First-principles data

crystal  system  method  remark  vertical CTL from q = +1 to q = 0 with respect to the Si<sub>0.5</sub>Ge<sub>0.5</sub> VBM [eV]  relaxation energy after the vertical transition from charge +1 to 0 [eV]  offset ΔQ of the potential energy minima in the configuration coordinate diagram, +1/0 [amu^½ Å]
Ge vacancy near the SiO<sub>2</sub>/Si<sub>0.5</sub>Ge<sub>0.5</sub>(001) interface (Si<sub>0.5</sub>Ge<sub>0.5</sub> strained to Si)  d<sub>int</sub> = 4.9 Å in Si<sub>0.5</sub>Ge<sub>0.5</sub> (interface #2), 1NN shell: 2 Ge, 2 Si  DFT-HSE06  one site in one model; one charge is only metastable; not converged with the cell's size; this method missed its lab check  -0.08  0.16  8.5